Calculated properties

* clean bixbyite In₂O₃(111) surface, N atom (bonded to 2 C and Hf, and to In of the surface; one of 2 alike) of intact adsorbed HfCp(NMe2)3, surface coverage 0.56 nm⁻²: r²SCAN+rVV10 (remark: at best metastable, as a reacted form is lower) d_N-C 1.47 Å, d_N-Hf 2.27 Å, r(N_ads–In_surf) 2.32 Å, vertical position with respect to the top non-H surface atom prior to adsorption 1.3 Å
* p(2×2) asymmetric-dimer reconstruction of clean Ge(100), N atom (in C2H6N; bonded to 2 C, and to Ge of the surface) of the adsorbed product of the step Zr(NMe2)4 → Zr(NMe2)3* + NMe2*, surface coverage 0.78 nm⁻²: r²SCAN+rVV10 (remark: the product may have lower forms) d_N-C 1.45 Å, r(N_ads–Ge_surf) 1.88 Å, vertical position with respect to the top non-H surface atom prior to adsorption 1.3 Å
* aminated monoclinic HfO2(001), with 3.8 bridging NH2 and 3.8 bridging OH per nm², N atom (bonded to 2 C and Hf, and to Hf of the surface) of intact adsorbed Hf(NMe2)4, coverage 0.95 per nm²: r²SCAN+rVV10 (remark: the surface is metastable, as it has a lower form; at best metastable, as a reacted form is lower) d_N-C 1.47 Å, d_N-Hf 2.40 Å, r(N_ads–Hf_surf) 2.39 Å, vertical position with respect to the top non-H surface atom prior to adsorption 1.1 Å